DFT results

crystal, space group, case, method, remark, result
"post-reactive complex for MoO₂F₂ + Al(CH₃)₃ → MoO₂(CH₃)F + Al(CH₃)₂F (ligand exchange, gas phase)", -, spin singlet, ωB97X-D3(BJ), -, r(Al–F) for the bond made in the reaction 1.79 Å; Mayer bond order of the Al–F bond formed in the reaction 0.64
"GeCl₄ adsorbate on a distorted, bare cubic TaN(100) slab", -, "intact molecule, surface coverage 0.65 nm^-2", rev-vdW-DF2, "the same calculation in r2SCAN+rVV10 missed its lab check; partly dissociated, with a bond stretched by over 18%; the thin slab distorts; the surface is metastable, as it has a lower form; at best metastable, as a reacted form is lower in r2SCAN+rVV10", "adsorption energy, defined as E(adsorbate/surface) − E(surface) − E(free adsorbate) -5.88 eV"
Ag, Fm3̄m, substitutional Zn atom, r2SCAN + defect scattering theory, -, residual resistivity per atomic percent in the dilute limit 0.659 μΩ cm per at.%
bare (110) face of molybdenum, -, "reaction Mo(C6H6)2 → C12H11Mo* + H* (by C-H scission) at a full inhibitor layer of acetylacetone (enol) (bound by Hacac → C5H7O2* + ½ H2; 3.3 per nm²), 1.54 nm² of surface per supercell", optB88-vdW//r2SCAN+rVV10, not checked against measurements; a spectator ligand has slipped on or left its metal; a structure isn't fully relaxed, "transition-state energy referenced to the reactants at infinite separation 2.57 eV; ΔETS, inhibited minus uninhibited surface, each at its best site 5.20 eV; reaction energy to the adsorbed products, relative to the separated reactants 1.94 eV"
Nb, Im-3m, Se on Nb's site, r2SCAN + defect scattering theory, -, residual resistivity per atomic percent in the dilute limit 5.47 μΩ cm per at.%
H-covered Si(001)-2×1, -, "reaction SnH4(g) + H* → SnH3* + H2(g) (exchange with a surface group; the two bonds swap partners) at a surface Ge atom next to Si, 2.36 nm² cell", r2SCAN+rVV10, -, "ZPE(TS) − ZPE(adsorbed state) -0.01 eV; ZPE correction to the apparent activation barrier, measured from the separated reactants 0.03 eV; ZPE contribution to the adsorption energy of the precursor state before reaction 0.03 eV; zero-point correction to ΔE_rxn, from the separated reactants to the separated products -0.08 eV"
β-Ga2O3, C2/m, "interstitial N, net spin 0 μB at charge +3 and 1 μB at charge +2, in a metastable form at charge +3", HSE, the same atoms are lower as another defect, (3+/2+) defect level above the top of the valence band 1.23 eV; (3+/2+) defect level below the bottom of the conduction band 2.98 eV
zinc oxide (ZnO), P6₃mc, "B4 structure, fully relaxed (pure) shear in the (101̄1)[1̄21̄0] system", r²SCAN, -, strain energy at 31.5% shear strain 121.4 meV atom⁻¹
Si(111) terminated with 1 ML H (one per top Si atom) and carrying an extra 6.9 H/nm², -, "periodic surface cell, 1.15 nm² in area", HSE06//r2SCAN+rVV10, "a rebuilt layer, which a real surface needn't reach; r2SCAN+rVV10 missed its lab check on level shifts", surface-modification-induced change in vacuum level relative to the electrostatic potential at the slab center 0.12 eV
N vacancy near the interface of Si₃N₄ on the polar faces of GaN, -, "1.2 Å deep in a-Si₃N₄ on Ga-face GaN (0001), interface 1, 1 Ga + 2 Si neighbours", HISS, one site in one model; shallow levels aren't counted, charge state with minimum formation energy at the GaN VBM 3 e; lowest-energy charge state with the Fermi level at the GaN CBM -1 e
alpha-quartz O₂Si, P3₂21, "Si-site Cu, charge -1, spin 1, about C2 symmetry, nucleus: O with 2 Si at 1.60 to 1.62 Å, 4.33 Å from the atom with the most spin, mean of 2 alike", r2SCAN on HSE06 geometries, -, ¹⁷O NQCC -5.18 MHz; atomic spin population (Voronoi partitioning) 0.010 electrons
amorphous InGaZnO4 of low density (4.75 g/cm³), -, "O atom (bonded to 2 In and 2 Zn; 2.66 Å from the defect) at an O vacancy (charge +2; the missing O was bonded to 3 In and 1 Ga; nearest metals In at 2.0 Å, Ga at 2.2 Å, In at 2.4 Å, In at 2.8 Å and Zn at 3.5 Å)", r²SCAN, such values missed their lab check; a learned potential made the glass, ¹⁷O quadrupolar coupling constant C_Q -3.98 MHz; EFG asymmetry parameter η 0.70
"NH₂/H-terminated AlN(101̄0) (one NH₂ per surface Al, one H per surface N)", -, "etch step *Al + *NH2 + HCl(g) → *Al-Cl + NH3(g) (HCl turning NH2 into NH3), simulation box with 0.93 nm² in-plane area", r2SCAN+rVV10, -, change in zero-point energy from isolated reactants to isolated products 0.08 eV
4H-CSi, P6₃mc, "B–O complex (B_C–Oᵢ), polytype 4H, total charge Q = -1, local symmetry Cs", PBEsol at r2SCAN's lattice, -, oxygen–boron bond distance in the defect center 1.429 Å
splitting of a free SiHBr₂ molecule into neutral SiBr₂ and H fragments, -, -, PBE0-D3(BJ)//ωB97X-D3(BJ), not checked against measurements, bond cleavage energy at 0 K 2.08 eV
B-O₅Ta₂, -, "interstitial Li atom, growth conditions chosen to minimise the dopant's formation energy, Li chemical potential -1.94 eV referenced to the element", r2SCAN with HSE06 band edges + a hydrogenic model with r2SCAN's band mass, a lower state may be missing; not converged with the cell's size; not checked against measurements, charge-state 0 formation energy (EF at the VB maximum) 1.01 eV
rhombohedral LaAlO3, R-3c, Sb on La's site, r2SCAN with HSE06 band edges, a further charge may be stable, most positive stable charge 2 e; minimum stable charge state 0.00 e
Ge(001)-(2×1):H at an in-plane strain of −3.0%, -, "reaction H* + H* → H2(g) (recombinative desorption) at neighbouring atoms of two dimers in one row (Ge-H and Ge-H), slab model with a 2.41 nm² lateral cell", transition-state theory on r2SCAN+rVV10, this method missed its lab check on barriers, "log10 of the rate coefficient for crossing the barrier, in s⁻¹, at 300 °C 0.1; log10 of the rate coefficient for crossing the barrier, in s⁻¹, at 400 °C 2.3; log10 of the rate coefficient for crossing the barrier, in s⁻¹, at 500 °C 3.9"
wurtzite BeO, P6₃mc, "Cu–vacancy complex (Cu_Be–V_Be), ground-state configuration along the migration path", GGA-PBEsol, a rival form or path lies close; the supercell may bias an open shell's anisotropy; not checked against measurements, "lowest principal value of the elastic dipole tensor for q = -2, EF = E_VBM (positive = expansive) 5.8 eV; middle eigenvalue of the elastic dipole tensor, charge state -2, EF at the valence band maximum (positive for lattice expansion) 21.7 eV; highest elastic dipole principal value for the defect with charge -2, Fermi level at the top of the valence band (expansion positive) 23.1 eV"
gas-phase dissociative ionization e⁻ + MoCl4(NEt2) → MoCl3(NEt2) + Cl⁺ + 2 e⁻, -, -, ωB97M-V//ωB97X-D3(BJ), not checked against measurements, 0 K thermochemical threshold energy 15.22 eV
single H atom inserted into amorphous Ta₄N₅, -, "in one cell, at the most stable site, with nearby atoms N 1.03, N 1.99, Ta 2.63 Å away, without zero-point energy", PBEsol on rescaled r2SCAN geometries, not checked against measurements; a learned potential made the glass, "solution energy per atom at the energetically most favourable site, relative to H₂(g) -0.56 eV"
gas-phase dissociative ionization e⁻ + PH2Et → PHEt + H⁺ + 2 e⁻, -, -, r2SCAN-D4//ωB97X-D3(BJ), not checked against measurements, 0 K thermochemical threshold energy 16.91 eV
"breaking of the Si-O bond in a cluster model of SiO₂, SiF₃-OSi(OH)₃, by H₃PO₄ with H₃O⁺ participation in the aqueous phase", -, "extra explicit H2O: 3, etchant: 1 mol/L, preassociated, mechanism: associative", LC-ωPBE-D3(BJ)/SMD//B3LYP-D4, "this method missed its lab check; in ωB97M-V/SMD it lies below a neighboring minimum, so is no barrier from that side; a structure keeps a stray imaginary mode; the vibrations don't confirm a saddle", free energy of the H-transfer transition state TS3 relative to the isolated reactants at 25 °C 28.9 kJ mol⁻¹
SiO₂ on (001) silicon (model 3), -, O atom (bonded to 3 Si at 1.76 to 1.88 Å; 2.6 Å from the defect's centre; 1.6 Å into the Si from the interface) at interstitial H (charge +1; 0.5 Å into the amorphous SiO2 from the interface) in a stack, r2SCAN ΔSCF on HSE06 geometries, atoms' shifts narrowly missed their lab check; one small model of the interface; includes a wider rearrangement of the stack; a final state kept from drawing electrons into an empty level, change in the same atom's O 1s binding energy on introducing the defect 2.13 eV